Calculated properties

Task: estimate the HSE06 result for C on Ga's site with added H near the interface of Al2O3 on cation-terminated In0.5Ga0.5As(001) (2.9 Å into the In0.5Ga0.5As from interface 1, the upper cation-terminated (001) face of In0.5Ga0.5As against Al2O3) (remark: one site in one model; one charge is only metastable; includes a wider rearrangement of the stack; this method missed its lab check).
Answer: transition level above valence band of In0.5Ga0.5As (-1/-2) 0.68 eV